Computed values

At the PBEsol on rescaled r²SCAN geometries level, a freestanding (111) thin film (t = 0.71 nm) of scandium trialuminide in Pm-3m, cubic (3-atomic-layer slab, ordered O adsorption on the top side at a coverage of 3.5 × 10¹⁴ atoms/cm², conduction along [1-21] at 300 K) (remark: not checked against measurements) shows a ratio to the bulk's conductivity (at the same constant relaxation time) of 0.339.